First-principles data

r²SCAN predicts that V2CrGe (space group P42/mmc) has a quadrupole coupling size (Cr) of 4.05 MHz, a highest NQR line (Cr) of 2.03 MHz, a field gradient Vzz (Ge) of 2.58 ×10²¹ V/m², a field gradient's asymmetry (Ge) of 0.66, a quadrupole coupling size (Ge) of 12.2 MHz and a highest NQR line (Ge) of 1.97 MHz. r²SCAN gives Ca2CuAu4Ge3 (space group P-4m2, No. 115) a quadrupole coupling size (Cu) of 14.1 MHz and a highest NQR line (Cu) of 7.06 MHz. r²SCAN predicts that Sr2Mg15Zn2 (space group R-3m, No. 166) has a quadrupole coupling size (Zn) of 3.54 MHz and a highest NQR line (Zn) of 1.06 MHz. r²SCAN gives La2Ru2Sn2N (space group C2/m) a quadrupole coupling size (Ru) of 22.2 MHz, a highest NQR line (Ru) of 6.59 MHz, a field gradient Vzz (Sn) of 13.8 ×10²¹ V/m², a field gradient's asymmetry (Sn) of 0.23, a field gradient Vzz (N) of -2.80 ×10²¹ V/m² and a field gradient's asymmetry (N) of 0.19. r²SCAN predicts that BaCaHfSnO6 (space group F-43m, No. 216) has a quadrupole coupling size (O) of 2.46 MHz and a highest NQR line (O) of 0.686 MHz. r²SCAN+U+rVV10 predicts that CsZn2MnI8 (space group R-3, No. 148) has a quadrupole coupling size (Zn) of 4.06 MHz, a highest NQR line (Zn) of 1.22 MHz, a field gradient Vzz (Mn) of -0.37 ×10²¹ V/m², a field gradient's asymmetry (Mn) of 0.00, a quadrupole coupling size (Mn) of 2.92 MHz and a highest NQR line (Mn) of 0.875 MHz. r²SCAN+rVV10 gives CsGeBr2F (space group Cm, No. 8) a quadrupole coupling size (Ge) of 63.3 MHz, a highest NQR line (Ge) of 10.6 MHz, a field gradient Vzz (Br) of 23.4 ×10²¹ V/m², a field gradient's asymmetry (Br) of 0.12, a quadrupole coupling size (Br) of 175 MHz and a highest NQR line (Br) of 87.6 MHz. r²SCAN gives SrCo4Al8 (space group I4/mmm) a quadrupole coupling size (Co) of 22.5 MHz and a highest NQR line (Co) of 4.42 MHz. r²SCAN predicts that LaPt2GaSi (space group P4/nmm, No. 129) has a quadrupole coupling size (Ga) of 11.2 MHz, a highest NQR line (Ga) of 5.60 MHz, a field gradient Vzz (Si) of -1.03 ×10²¹ V/m² and a field gradient's asymmetry (Si) of 0.00. r²SCAN predicts that Zr4Cu2S (space group C2/m, No. 12) has a quadrupole coupling size (S) of 1.26 MHz and a highest NQR line (S) of 0.699 MHz. r²SCAN gives MnSc2HfS6 (space group R3, No. 146) a quadrupole coupling size (Hf) of 127 MHz and a highest NQR line (Hf) of 27.1 MHz. r²SCAN predicts that SrTiGeO5 (space group C2/c, No. 15) has a quadrupole coupling size (Ti) of 53.6 MHz, a highest NQR line (Ti) of 11.4 MHz, a field gradient Vzz (Ge) of 1.71 ×10²¹ V/m², a field gradient's asymmetry (Ge) of 0.63, a quadrupole coupling size (Ge) of 8.10 MHz and a highest NQR line (Ge) of 1.31 MHz. r²SCAN gives Sc5Ni4Ge4Si2 (space group Immm, No. 71) a quadrupole coupling size (Ge) of 37.0 MHz, a highest NQR line (Ge) of 6.01 MHz, a field gradient Vzz (Si) of 2.08 ×10²¹ V/m² and a field gradient's asymmetry (Si) of 0.05. r²SCAN gives BaMgSn3 (space group I4mm, No. 107) a quadrupole coupling size (Mg) of 1.40 MHz and a highest NQR line (Mg) of 0.421 MHz. r²SCAN predicts that Nb3Cr2Ru (space group P4/mmm, No. 123) has a quadrupole coupling size (Ru) of 25.4 MHz and a highest NQR line (Ru) of 7.63 MHz. r²SCAN+rVV10 gives Rb2SeBr2Cl4 (space group I4/mmm, No. 139) a quadrupole coupling size (Cl) of 41.8 MHz and a highest NQR line (Cl) of 20.9 MHz.